3C-SiC (F-43m, No. 216), yttrium atom occupying a carbon lattice site (Y<sub>C</sub>)
functional: r2SCAN
distance from the Y atom to its nearest neighbour, Si (charge +4): 2.50 Å
displacement of the Y atom from the lattice site (charge +4): 0.97 Å
distance from the Y atom to its nearest neighbour, Si (charge +3): 2.47 Å
displacement of the Y atom from the lattice site (charge +3): 0.99 Å
distance from the Y atom to its nearest neighbour, Si (charge +2): 2.47 Å
displacement of the Y atom from the lattice site (charge +2): 0.95 Å